HSE06 predicts that tetragonal AuMn [P4/mmm] (keeping the MnPd lattice) has a DOS near E_F (about ±0.4 eV) of 0.317 states/eV per atom and a largest single-site spin moment (m_max) of 4.253 Bohr magnetons. In the lab, unstrained AuMn (CsCl type, tetragonally distorted at room temperature, P4/mmm) shows an ordered moment of 4.6 μB (for Mn, extrapolated to 0 K).
PBEsol predicts that orthorhombic Ir2MgO6 [Cmmm] has a DOS near E_F (about ±0.4 eV) of 0.497 states/eV per atom.
vdW-DF-cx gives orthorhombic CrLuB4 [Cmmm] a DOS near E_F (about ±0.4 eV) of 0.219 states/eV per atom.
M11-L predicts that Ta4CO2N [P4/mmm] has a DOS near E_F (about ±0.4 eV) of 0.412 states/eV per atom.
MS-PBEl gives orthorhombic Al5Ru6W [Cmmm] a DOS near E_F (about ±0.4 eV) of 0.513 states/eV per atom.
LDA predicts that rhombohedral SnHf3Se8 [R-3m] has a DOS near E_F (about ±0.4 eV) of 0.228 states/eV per atom.
PBEsol gives trigonal Pt2Ru5Si2Ge2 [P3m1] (external pressure of 5 GPa) a DOS near E_F (about ±0.4 eV) of 0.760 states/eV per atom.
optPBE-vdW gives orthorhombic Cu2MgO3 [Pmmn] ([100] axis strained by +1%, remaining dimensions unchanged) (remark: doubtful: the average over energy may be far from the value at the Fermi level itself, and can even change the other way) a DOS near E_F (about ±0.4 eV) of 0.390 states/eV per atom.
optPBE-vdW gives tetragonal SnNi3Pt4 [I4/mmm] (ferromagnetic) a DOS near E_F (about ±0.4 eV) of 1.191 states/eV per atom, a spin polarisation near the Fermi level of -29.39 % and a largest single-site spin moment (m_max) of 0.536 Bohr magnetons.
AM05 gives orthorhombic Al4Co5Ti3 [Pmm2] (biaxially strained by +4.5% in the (010) plane) a DOS near E_F (about ±0.4 eV) of 0.755 states/eV per atom, a spin polarisation near the Fermi level of -2.40 % and a largest single-site spin moment (m_max) of 0.161 Bohr magnetons.
SCAN+rVV10 gives orthorhombic InMo3Cr2V6 [Immm] (external pressure of 12 GPa) a DOS near E_F (about ±0.4 eV) of 0.719 states/eV per atom.
HISS gives orthorhombic Co2TiZr2Si3 [Cmc2_1] (biaxially strained by -1% in the (001) plane) a DOS near E_F (about ±0.4 eV) of 0.429 states/eV per atom, a strain energy per atom of 3.788 meV atom⁻¹ and a direction-averaged in-plane stress σ_ip (positive for tension) of -4.344 GPa.
r2SCAN gives tetragonal CuAuMn2N [P4/mmm] a DOS near E_F (about ±0.4 eV) of 0.319 states/eV per atom and a largest single-site spin moment (m_max) of 3.805 Bohr magnetons.
vdW-DF-cx predicts that VCoSi [Pnma] (+5.4% shear strain between [100] and [010]) has a DOS near E_F (about ±0.4 eV) of 0.739 states/eV per atom.
HSE06 predicts that trigonal Ti2VSi3C6 [P3m1] (external pressure of 6 GPa) has a DOS near E_F (about ±0.4 eV) of 0.177 states/eV per atom.
r2SCAN gives orthorhombic SbGaNAs [Pmm2] (remark: doubtful) a DOS near E_F (about ±0.4 eV) of 0.283 states/eV per atom.
WC gives Pd3NiAu2 [P4/mmm] (no spin) a DOS near E_F (about ±0.4 eV) of 1.274 states/eV per atom.
v2-sregTM predicts that Y2Hf3TiRh6 [I4mm] has a DOS near E_F (about ±0.4 eV) of 0.752 states/eV per atom.
r2SCAN predicts that tetragonal Ir3CoLa2B4C2 [P-4m2] has a DOS near E_F (about ±0.4 eV) of 0.549 states/eV per atom and an energy relative to the ordered C222 structure of -2.612 meV atom⁻¹.
AM05 gives trigonal Hf10Si6C [P-31m] a DOS near E_F (about ±0.4 eV) of 0.509 states/eV per atom.
r2SCAN+SOC gives trigonal Zr4SSe6Te [P3m1] a DOS near E_F (about ±0.4 eV) of 0.192 states/eV per atom.
PBEsol+SOC predicts that orthorhombic Ni3Fe8Mn [Pmmm] has a DOS near E_F (about ±0.4 eV) of 1.107 states/eV per atom, a largest single-site spin moment (m_max) of 2.906 Bohr magnetons and a largest single-atom μ_orb (magnitude) of 0.061 Bohr magnetons.
r2SCAN gives tetragonal SnC9Si2 [P-4m2] a DOS near E_F (about ±0.4 eV) of 0.040 states/eV per atom.
PBEsol gives tetragonal Pd9Mn2Zr [P4/mmm] (uniaxially strained by +1.2% along [100]) a DOS near E_F (about ±0.4 eV) of 0.743 states/eV per atom, a spin polarisation near the Fermi level of 10.71 %, a largest single-site spin moment (m_max) of 3.819 Bohr magnetons, a strain energy per atom of 0.834 meV atom⁻¹ and a uniaxial normal stress (compression negative) of 1.566 GPa.